Task: estimate the rev-vdW-DF2 result for Sn$_{2}$Te$_{3}$ (R$\bar{3}$).
Answer: computed smallest direct bandgap minus fundamental bandgap of an isolated layer 0.00 eV, monolayer ionization potential 5.60 eV, vacuum level offset ΔE$_{vac}$ between the two sides of an isolated layer 0.00 eV, computed band gap increase from bulk to freestanding monolayer 0.57 eV and net magnetic moment per unit area of a freestanding monolayer 0 μB per nm²